Mg1 P1 Rh2 (Pnma), (2 0 1) facet | DFT-r2SCAN | vacuum work function 4.35 eV